Calculated properties

Compound & System & Theory & Remark & Average bond length d$_{avg}$ in cation layer 7 counted from the side where the vacuum level is higher [Å] & Average bond length d$_{avg}$ in cation layer 8 counted from the side where the vacuum level is higher [Å] \\
\hline
free-standing (110) slab of tetragonal (P42/nmc) HfO$_2$ with 8 cation layers & indexed using lattice constants 3.6 × 3.6 × 5.2 Å, uncoated, variable-cell relaxation in plane, as-cut area basis & r²SCAN+rVV10 & not checked against measurements & 2.120 & 2.044 \\